galena (PbS) (Fm-3m), neutral Li interstitial, 32-atom cell, Pb-rich by PET-MAD-S 1.6 (machine-learned potential) → defect formation enthalpy ΔHf -0.59 eV